Simulation summary

HSE06 hybrid DFT run on Y4ZnC2Bi (space group P-6m2, #187) finished: computed VBM–CBM gap = 0.00 eV
WC run on LiMnF4 (space group P21/c) finished: computed VBM–CBM gap = 1.14 eV